HSE run on Ba3SSe2 (Immm), +1.5% shear strain between [001] and [100] finished: mean NN distance = 3.230 Å, minimum distance from Se to its nearest neighbors = 3.262 Å, maximum first-shell bond length around selenium = 3.346 Å
r²SCAN run on lutetium zinc germanide (Lu2ZnGe2) (Immm), on the lattice of Lu2ZnSi2 finished: mean NN distance = 2.652 Å, average of the 3 shortest interatomic distances from the Ge site = 2.503 Å
GGA-PBEsol run on intermetallic Ru5Pt3 (C2/m), on the lattice of Fe5Pt3 finished: mean NN distance = 2.619 Å, average of the 12 shortest interatomic distances from the Ru site = 2.640 Å
HSE run on NaCaCoH6 (F-43m), on the lattice of NaSrCoH6 finished: mean NN distance = 1.774 Å, average of the 12 shortest interatomic distances from the Ca site = 2.572 Å
r²SCAN run on Mo2Ni (I4/mcm), on the lattice of Nb2Ni finished: mean NN distance = 2.515 Å, average of the 15 shortest interatomic distances from the Mo site = 2.990 Å
r²SCAN run on hafnium magnesium titanium antimonide (HfMgTi2Sb2) (I4mm), on the lattice of HfMgTi2Bi2 finished: mean NN distance = 2.949 Å, average of the 9 shortest interatomic distances from the Sb site = 3.005 Å
GGA-PBEsol run on FeCoSi (P3m1), +2% biaxial strain in the (11-20) plane, other dimensions held finished: mean NN distance = 2.381 Å, minimum distance from Co to its nearest neighbors = 2.357 Å, maximum first-shell bond length around cobalt = 2.910 Å
r²SCAN run on Ir2Te (P63/mmc), on the lattice of Pt2Te finished: mean NN distance = 2.690 Å, average of the 7 shortest interatomic distances from the Ir site = 2.734 Å
r²SCAN run on intermetallic RuCuAl4 (P4/mmm), +2.25% biaxial strain in the (001) plane, other dimensions held finished: mean NN distance = 2.543 Å, minimum distance from Al to its nearest neighbors = 2.539 Å, maximum first-shell bond length around aluminum = 2.563 Å
r²SCAN run on intermetallic TaW2Ru (Fm-3m), on the lattice of TaW2Ag finished: mean NN distance = 2.789 Å, average of the 8 shortest interatomic distances from the Ru site = 2.789 Å
r²SCAN run on molybdenum titanium nickel silicide (MoTi3NiSi7) (Pmm2), on the lattice of MoCo3NiSi7 finished: mean NN distance = 2.216 Å, average of the 8 shortest interatomic distances from the Ti site = 2.378 Å
r²SCAN run on tantalum niobium carbide (TaNb5C6) (R32), -1.5% biaxial strain in the (0001) plane, other dimensions held finished: mean NN distance = 2.101 Å, minimum distance from C to its nearest neighbors = 2.097 Å, maximum first-shell bond length around carbon = 2.227 Å
r²SCAN run on ruthenium(III) oxide (Cmcm), on the lattice of Fe2O3 finished: mean NN distance = 2.055 Å, mean first-shell distance ⟨R⟩ for the Ru site = 2.150 Å
r2SCAN+D3(BJ) run on copper tin oxide (CuSn2O3) (P4mm), +1.5% uniaxial strain along [110], other dimensions held finished: mean NN distance = 2.087 Å, minimum distance from Sn to its nearest neighbors = 2.205 Å, maximum first-shell bond length around tin = 2.245 Å
GGA-PBEsol run on chromium platinum phosphide (CrPt5P) (P4/mmm), spins up-up-down finished: mean NN distance = 2.516 Å
r²SCAN run on In3Sb2Te (P63/mmc), on the lattice of Sc3Sb2Te finished: mean NN distance = 2.923 Å, average of the 6 shortest interatomic distances from the In site = 2.950 Å
r²SCAN run on lead tin mercury selenide (PbSn4HgSe6) (P2/m), +3% biaxial strain in the (010) plane, other dimensions held finished: mean NN distance = 2.966 Å, minimum distance from Pb to its nearest neighbors = 3.085 Å, maximum first-shell bond length around lead = 3.146 Å
r²SCAN run on Au5In (P-62m) finished: mean NN distance = 2.925 Å, lattice parameter along the a axis = 5.071 Å, c lattice constant = 4.874 Å, average of the 12 shortest interatomic distances from the In site = 2.946 Å
r²SCAN run on Ag2SiS3 (P21/c), +3% biaxial strain in the (001) plane, other dimensions held finished: mean NN distance = 2.258 Å, minimum distance from S to its nearest neighbors = 2.102 Å, maximum first-shell bond length around sulfur = 2.188 Å
r²SCAN run on titanium niobium nitride (TiNbN2) (P4/mmm), +1.6% biaxial strain in the (001) plane, other dimensions held finished: mean NN distance = 2.159 Å, minimum distance from Ti to its nearest neighbors = 2.159 Å, maximum first-shell bond length around titanium = 2.206 Å
GGA-PBEsol run on intermetallic CePt (Cmcm), +3.6% uniaxial strain along [100], other dimensions held finished: mean NN distance = 2.940 Å, minimum distance from Pt to its nearest neighbors = 2.940 Å, maximum first-shell bond length around platinum = 3.191 Å
r²SCAN run on intermetallic MoPd7 (I4/mmm), -2.25% biaxial strain in the (100) plane, other dimensions held finished: mean NN distance = 2.672 Å, minimum distance from Pd to its nearest neighbors = 2.654 Å, maximum first-shell bond length around palladium = 2.776 Å
HSE06+D3 run on aluminum indium selenide (AlIn2Se3) (P1), +3.6% uniaxial strain along [010], other dimensions held finished: mean NN distance = 2.505 Å, minimum distance from Al to its nearest neighbors = 2.421 Å, maximum first-shell bond length around aluminum = 2.698 Å
r2SCAN+D3(BJ) run on Nb2W2S7Se (P3m1), +5.4% shear strain between [1-100] and [0001] finished: mean NN distance = 2.445 Å, minimum distance from Se to its nearest neighbors = 2.570 Å, maximum first-shell bond length around selenium = 2.574 Å